Relaxed structures from a DFT study of these cases:
- tetrakis(ethylmethylamido)hafnium adsorbed on a full inhibitor layer of ethanol (bound by EtOH + OH* → C2H5O* + H2O; 5.9 per nm²) on amorphous HfO2 with 6.7 OH per nm²
- the reaction [C2H5O]* + Hf(NEtMe)4 → NEtMe* + [C2H5O]Hf(NEtMe)3 (Hf(NEtMe)4 = tetrakis(ethylmethylamido)hafnium) at a full inhibitor layer of ethanol (bound by EtOH + OH* → C2H5O* + H2O; 5.9 per nm²) on amorphous HfO2 with 6.7 OH per nm²
- the reaction O-H* + Hf(NEtMe)4 → O-Hf(NEtMe)3* + HNEtMe (Hf(NEtMe)4 = tetrakis(ethylmethylamido)hafnium) at a full inhibitor layer of ethanol (bound by EtOH + OH* → C2H5O* + H2O; 5.9 per nm²) on amorphous HfO2 with 6.7 OH per nm²
- tetrakis(ethylmethylamido)hafnium adsorbed on a full inhibitor layer of ethanol (bound by EtOH + OH* → C2H5O* + H2O; 5.9 per nm²), less one molecule per cell, on amorphous HfO2 with 6.7 OH per nm²
- the reaction Hf(NEtMe)4 → HfC12H32N4(H)* (in which the surface's O-H bond parts, with what it took from the surface in brackets; Hf(NEtMe)4 = tetrakis(ethylmethylamido)hafnium) at a full inhibitor layer of ethanol (bound by EtOH + OH* → C2H5O* + H2O; 5.9 per nm²), less one molecule per cell, on amorphous HfO2 with 6.7 OH per nm²
- the reaction [C2H5O]* + Hf(NEtMe)4 → NEtMe* + [C2H5O]Hf(NEtMe)3 (Hf(NEtMe)4 = tetrakis(ethylmethylamido)hafnium) at a full inhibitor layer of ethanol (bound by EtOH + OH* → C2H5O* + H2O; 5.9 per nm²), less one molecule per cell, on amorphous HfO2 with 6.7 OH per nm²
- the reaction O-H* + Hf(NEtMe)4 → O-Hf(NEtMe)3* + HNEtMe (Hf(NEtMe)4 = tetrakis(ethylmethylamido)hafnium) at a full inhibitor layer of ethanol (bound by EtOH + OH* → C2H5O* + H2O; 5.9 per nm²), less one molecule per cell, on amorphous HfO2 with 6.7 OH per nm²

They can include metastable forms and reference structures, such as a clean host or a free molecule. Learned potentials proposed many of the starting structures, and made any amorphous part.

A slab (C24H70Hf29N4O63), relaxed in r2SCAN+rVV10 with the first 49 atoms held:
190
Lattice="11.0452 0 0 -0.3012 10.8186 0 0 0 32.5" pbc="T T F"
H 3.936 6.808 6
O 4.147 7.473 6.655
H 0.503 1.544 7.021
H 2.618 3.776 7.005
O 1.034 0.885 7.479
O 1.971 3.436 7.627
H 6.892 8.544 7.691
O 1.544 9.102 7.87
O 9.528 8.735 8.066
Hf 3.057 7.979 8.209
H 4.377 10.627 8.22
O 2.018 6.307 8.3
O 4.565 9.685 8.312
O 6.901 8.257 8.61
Hf -0.088 9.996 8.559
O 10.165 4.413 8.75
Hf 2.333 1.742 8.914
O 4.261 1.958 8.916
Hf 1.026 4.792 8.981
H 6.879 6.044 8.958
O 9.872 0.572 9.287
O 6.962 5.309 9.578
O 7.571 2.533 9.751
Hf 8.725 8.243 9.782
O 1.72 0.124 9.932
Hf 5.617 9.168 10.042
O 1.548 3.061 10.13
Hf 8.717 4.309 10.109
O 3.958 7.954 10.117
Hf 5.618 2.347 10.356
O 9.403 6.454 10.389
O 10.53 9.066 10.431
O 5.564 0.263 10.567
Hf 8.797 1.012 10.78
O 7.66 9.826 10.836
O 0.983 5.385 10.872
O 5.046 4.194 10.951
O 6.887 7.56 10.973
O 9.74 2.813 11.216
Hf 6.206 5.764 11.69
O 1.466 8.172 11.661
Hf 0.733 10.249 11.7
Hf -0.152 6.857 11.828
Hf 0.517 3.438 11.92
O 7.726 4.499 11.956
O 4.279 2.079 12.061
O 6.846 1.814 12.203
Hf 3.387 7.977 12.179
O 5.192 9.052 12.168
O 9.969 0.18 12.26
O 1.001 1.495 12.352
O 4.179 6.122 12.352
O 2.784 10.181 12.547
Hf 5.156 0.297 12.624
O 10.285 5.045 12.594
Hf 7.378 8.687 12.75
Hf 4.045 3.956 12.822
O 9.407 8.101 12.8
O 2.074 4.027 13.157
O 6.744 6.889 13.471
O 6.708 10.467 13.471
Hf 7.469 3.159 13.587
O 5.8 4.322 13.632
O 0.442 9.914 13.727
O 0.391 6.875 13.926
Hf 10.785 1.071 13.991
O -0.056 3.161 14.2
O 3.016 8.105 14.25
O 8.86 1.756 14.275
O 4.458 0.084 14.513
Hf 10.24 5.163 14.578
Hf 10.15 8.612 14.745
O 3.858 2.801 14.843
O 8.286 4.721 14.83
Hf 2.246 10.086 14.758
O 7.922 8.757 14.858
O 6.549 1.899 15.04
Hf 7.892 0.157 15.125
O 1.555 1.226 15.083
Hf 1.868 3.34 15.11
H 5.634 5.008 15.063
O 3.218 5.228 15.208
Hf 7.449 6.661 15.387
Hf 1.928 6.796 15.378
O 9.61 10.531 15.392
O 9.486 6.848 15.625
O 0.748 5.026 15.819
Hf 4.842 1.463 15.933
O 0.999 8.657 15.85
O 5.771 5.46 15.955
O 3.157 10.758 16.684
O 6.178 10.796 16.658
H 7.803 3.675 16.883
H 5.94 9.911 16.962
Hf 4.128 4.831 17.068
H 10.771 3.093 17.201
O 2.525 3.391 17.17
O 7.007 7.453 17.16
O 2.767 6.566 17.31
O 5.18 2.951 17.438
H 8.368 8.964 17.543
H 0.56 1.563 17.552
C 0.337 2.561 17.936
C 7.491 3.747 17.925
H 0.321 7.873 17.869
C 2.653 10.7 18.007
H 6.734 1.757 18.06
H 7.193 4.778 18.132
C 7.71 8.247 18.069
H 1.872 9.933 18.053
C 6.377 2.774 18.234
H 2.487 0.838 18.268
C 1.601 3.332 18.268
H 0.305 6.163 18.316
H 9.21 6.765 18.435
C 2.237 7.099 18.532
H 8.346 3.504 18.566
H 1.341 4.353 18.565
C 0.728 7.139 18.564
H 6.997 8.854 18.648
H 5.311 7.188 18.713
H 2.651 8.098 18.679
H 4.316 9.496 18.684
H 10.785 2.459 18.846
H 4.803 0.41 18.999
C 8.541 7.401 19.014
C 3.783 10.404 18.979
H 2.11 2.857 19.114
N 4.553 5.268 19.065
H 6.096 2.839 19.287
H 2.599 6.466 19.338
H 7.197 0.341 19.63
H 8.796 1.083 19.629
C 5.054 6.538 19.551
H 7.901 6.763 19.623
H 0.401 7.401 19.572
H 4.114 3.344 19.74
H 9.144 8.022 19.681
H 0.873 0.117 19.874
H 8.336 10.167 19.896
H 3.412 10.261 19.996
C 8.179 0.318 20.122
H 10.039 4.938 20.072
H 5.97 6.388 20.142
C 4.34 4.331 20.159
H 4.352 7.081 20.203
H 7.644 4.63 20.529
H 5.271 4.218 20.737
H 2.262 4.776 20.658
C 1.141 0.282 20.926
H 2.13 0.759 20.94
H 0.164 4.019 21.019
C 10.277 4.593 21.093
H 6.889 8.756 21.114
C 3.233 4.699 21.15
H 1.613 9.097 21.184
N 8.071 0.588 21.546
O 0.217 1.155 21.508
C 7.907 4.279 21.537
N 9.235 3.698 21.571
H 0.347 6.366 21.648
H -0.089 9.289 21.635
H 3.435 5.648 21.651
C 0.892 9.771 21.656
H 6.055 0.059 21.771
H 7.164 3.529 21.826
H 3.156 3.93 21.923
C 10.518 5.807 21.987
H 9.665 6.489 21.98
C 6.943 9.123 22.141
Hf 9.572 1.791 22.198
H 7.795 5.132 22.22
C 6.739 10.636 22.209
H 7.921 8.849 22.547
H 6.173 8.605 22.716
H 1.188 9.916 22.697
H 10.695 5.489 23.018
H 7.005 0.133 23.256
H 9.859 10.582 24.066
N 9.465 1.741 24.221
H 8.515 3.539 24.614
C 9.924 0.509 24.836
C 9.04 2.754 25.168
H 10.899 3.853 25.281
H 10.831 0.636 25.442
H 9.15 0.067 25.48
H 8.309 2.32 25.87
C 10.181 3.388 25.96
H 10.714 2.651 26.562
H 9.8 4.156 26.636

A slab (C13H41Hf28NO62), relaxed in r2SCAN+rVV10 with the first 49 atoms held:
145
Lattice="11.0452 0 0 -0.3012 10.8186 0 0 0 32.5" pbc="T T F"
H 3.936 6.808 6
O 4.147 7.473 6.655
H 0.503 1.544 7.021
H 2.618 3.776 7.005
O 1.034 0.885 7.479
O 1.971 3.436 7.627
H 6.892 8.544 7.691
O 1.544 9.102 7.869
O 9.528 8.735 8.066
Hf 3.057 7.979 8.209
H 4.377 10.627 8.22
O 2.018 6.307 8.3
O 4.565 9.685 8.312
O 6.901 8.257 8.61
Hf -0.088 9.996 8.559
O 10.165 4.413 8.75
Hf 2.333 1.742 8.914
O 4.261 1.958 8.916
Hf 1.026 4.792 8.981
H 6.879 6.044 8.958
O 9.872 0.572 9.287
O 6.962 5.309 9.578
O 7.571 2.533 9.751
Hf 8.725 8.243 9.782
O 1.72 0.124 9.932
Hf 5.617 9.168 10.042
O 1.548 3.061 10.13
Hf 8.717 4.309 10.109
O 3.958 7.954 10.117
Hf 5.618 2.347 10.356
O 9.403 6.454 10.389
O 10.53 9.066 10.431
O 5.564 0.263 10.567
Hf 8.797 1.012 10.78
O 7.66 9.826 10.836
O 0.983 5.385 10.872
O 5.046 4.194 10.951
O 6.887 7.56 10.973
O 9.74 2.813 11.216
Hf 6.206 5.764 11.69
O 1.466 8.172 11.661
Hf 0.733 10.249 11.7
Hf -0.152 6.857 11.828
Hf 0.517 3.438 11.92
O 7.726 4.499 11.956
O 4.279 2.079 12.061
O 6.846 1.814 12.203
Hf 3.387 7.977 12.179
O 5.192 9.052 12.168
O 9.968 0.18 12.26
O 1.001 1.495 12.356
O 4.176 6.12 12.352
O 2.785 10.182 12.545
Hf 5.155 0.297 12.626
O 10.282 5.041 12.59
Hf 7.379 8.686 12.748
Hf 4.044 3.959 12.822
O 9.408 8.102 12.798
O 2.073 4.016 13.16
O 6.746 6.887 13.469
O 6.707 10.466 13.47
Hf 7.467 3.156 13.592
O 5.798 4.318 13.635
O 0.441 9.917 13.727
O 0.394 6.871 13.915
Hf 10.78 1.071 13.992
O -0.06 3.161 14.204
O 3.02 8.108 14.246
O 8.854 1.752 14.279
O 4.463 0.072 14.52
Hf 10.242 5.159 14.571
Hf 10.154 8.612 14.742
O 8.289 4.716 14.833
Hf 2.249 10.079 14.752
O 3.857 2.79 14.86
O 7.922 8.756 14.854
H 5.652 5.017 15.045
Hf 7.885 0.151 15.127
O 1.543 1.231 15.098
O 6.543 1.893 15.051
Hf 1.868 3.336 15.114
O 3.232 5.226 15.19
Hf 7.459 6.667 15.388
Hf 1.932 6.789 15.365
O 9.606 10.529 15.392
O 9.495 6.846 15.618
O 0.757 5.03 15.807
O 0.995 8.642 15.844
Hf 4.834 1.448 15.946
O 5.786 5.466 15.941
O 3.105 10.739 16.682
O 6.156 10.768 16.652
H 5.918 9.878 16.938
H 7.805 3.807 16.985
Hf 4.148 4.836 17.046
O 2.541 3.409 17.172
O 7.052 7.465 17.163
O 2.786 6.565 17.286
O 5.193 2.945 17.447
H 0.313 1.948 17.486
H 10.786 3.631 17.531
H 8.414 8.977 17.522
H 1.983 0.837 17.852
H 0.302 7.75 17.874
H 1.71 9.903 17.933
C 2.348 10.791 17.885
H 6.798 1.761 17.974
C 7.459 3.798 18.02
C 0.312 2.874 18.069
C 7.769 8.26 18.062
C 6.395 2.745 18.229
C 1.725 3.353 18.349
H 7.092 4.793 18.277
H 0.413 6.078 18.438
H 9.292 6.793 18.394
C 2.287 7.142 18.498
C 0.782 7.094 18.598
H 5.193 7.324 18.557
H 2.649 8.171 18.564
H 8.309 3.566 18.669
H 7.067 8.865 18.659
H 1.69 4.348 18.804
H 10.849 2.67 19.015
N 4.614 5.361 19.009
C 8.626 7.419 18.986
C 3.567 0.054 19.088
H 4.175 0.964 19.052
H 2.218 2.684 19.064
H 3.941 10.014 19.123
H 6.105 2.702 19.279
H 2.716 6.578 19.322
C 5.092 6.666 19.421
H 8.01 6.769 19.607
H 0.483 7.409 19.6
H 9.229 8.053 19.64
H 4.285 3.451 19.772
H 6.086 6.582 19.88
H 2.989 0.074 20.016
C 4.542 4.449 20.14
H 4.448 7.165 20.158
H 5.536 4.366 20.617
H 2.516 4.857 20.842
C 3.535 4.82 21.232
H 3.76 5.786 21.686
H 3.564 4.071 22.027

A molecule (C11H29HfN3O), relaxed in r2SCAN+rVV10:
45
C11H29HfN3O
C -0.435 -2.355 -3.476
C 0.818 -2.223 -2.632
O 0.57 -1.521 -1.451
H -0.823 -1.368 -3.738
H -1.209 -2.894 -2.928
H -0.225 -2.898 -4.4
H 1.208 -3.217 -2.382
H 1.601 -1.706 -3.205
Hf -0.089 -0.275 -0.128
C 2.709 1.904 1.957
C 1.428 1.102 2.177
N 1.302 -0.077 1.336
C 2.236 -1.132 1.676
H 2.769 2.248 0.923
H 3.599 1.31 2.17
H 2.73 2.778 2.611
H 1.364 0.805 3.237
H 0.569 1.756 1.987
H 3.283 -0.847 1.513
H 2.046 -2.018 1.064
H 2.137 -1.428 2.731
C 1.584 1.624 -2.096
C 0.352 2.396 -1.653
N -0.536 1.6 -0.827
C -1.747 2.333 -0.513
H 1.31 0.776 -2.728
H 2.144 1.241 -1.236
H 2.259 2.265 -2.664
H 0.665 3.301 -1.104
H -0.186 2.758 -2.544
H -2.411 1.731 0.109
H -2.296 2.619 -1.423
H -1.526 3.263 0.033
C -1.457 -0.943 3.118
C -2.39 -1.269 1.969
N -1.835 -0.931 0.678
C -2.773 -1.212 -0.396
H -1.921 -1.208 4.07
H -1.221 0.123 3.138
H -0.516 -1.489 3.028
H -3.341 -0.729 2.109
H -2.651 -2.34 1.998
H -3.703 -0.635 -0.285
H -3.042 -2.277 -0.449
H -2.349 -0.94 -1.373
